Computed values

Hf6Ta4AlGaC4 in Cm, #8 | DFT (PBEsol) | mean interatomic distance between aluminum and its 12 nearest neighbouring atoms: 3.019 angstrom | mean interatomic distance between gallium and its 12 nearest neighbouring atoms: 3.017 angstrom
CsCr5Se8 in C2/m, #12, Cr_i× center, 28-atom supercell, elemental reference states | r2SCAN meta-GGA | E_f: 0.68 eV
FeCoPtNi in I-4m2 | DFT (PBEsol) | C12: 195.3 GPa | C13: 187.3 GPa | C33: 333.4 GPa | C44: 145.0 GPa | largest atomic spin magnetic moment: 2.829 μ_B | VRH Poisson's ratio: 0.304
Li2HgSiSe4 in I-42m, #121 | HSE06 hybrid DFT | average volume per atom: 24.0 Å^3/atom
CrSeI in P21/m, sheet, 1 layer | PBEsol+DMFT | largest local d moment surviving at long times in the paramagnet: 3.299 μ_B | max. instantaneous d moment: 3.498 μ_B
La18Ir3CoNi2 in P-1, #2 | DFT (PBEsol) | computed E_gap: 0.00 eV
Ba2MgAu6Al in R-3m, (11-20) surface, 10.3 Å film | r2SCAN meta-GGA | E_vac − E_F: 3.90 eV
YAuSi in P-6m2, #187, V_Au× center, 36-atom supercell, elemental reference states | PET-OMAD-S (machine-learned potential) | E_f: 2.05 eV
Ca3Sn in P63/m, #176, V_Sn× center, supercell size: 24 atoms, chemical potential limit: Ca-rich | r²SCAN+D3(BJ)-ATM+SOC (remark: doubtful: it includes the strain energy of another functional's geometry) | E_f: 1.44 eV
HfW3N2 in P4mm, #99 | r2SCAN meta-GGA | unit cell dimension a: 3.105 angstrom | lattice constant c: 7.822 angstrom
MgSc2In in Cmcm, #63, Cd_In center, 1-in-12 replacement | r2SCAN meta-GGA | density of electronic states g(E) within roughly 0.4 eV on either side of the Fermi level: 0.732 states/eV per atom
BaMg5Pt2 in Immm, #71 | r²SCAN+SOC | density of electronic states g(E) within roughly 0.2 eV on either side of the Fermi level: 0.519 states/eV per atom
NiAl6 in R-3, (10-10) surface, 10.5 Å film | DFT-LDA | density of electronic states g(E) within roughly 0.2 eV on either side of the Fermi level: 0.399 states/eV per atom
CaMgAuIn in C2/m | DFT (PBEsol) | density of electronic states g(E) within roughly 0.2 eV on either side of the Fermi level: 0.442 states/eV per atom | isotropic shear modulus μ (Hill approximation): 23.84 GPa | Young's modulus (Voigt–Reuss–Hill average): 62.50 GPa | VRH Poisson's ratio: 0.311 | longitudinal wave velocity of the polycrystalline aggregate: 3.598 km s⁻¹ | transverse wave speed c_T in a polycrystalline solid: 1.884 km s⁻¹
WPt14Pd in P4/mmm, #123, Ni_Pt center (site 1 of 5), 1-in-28 replacement | r2SCAN meta-GGA | spin polarization near the Fermi level: -3.62 %
La2Rh3CuGa4 in P-4m2, #115, In_Ga center (site 2 of 3), 1-in-16 replacement | r2SCAN meta-GGA | unit cell dimension a: 4.316 angstrom | lattice constant c: 10.17 angstrom | ⟨d_NN⟩ (dopant site, 4-fold coordination): 2.671 angstrom | change in cell volume per atom: 0.914 %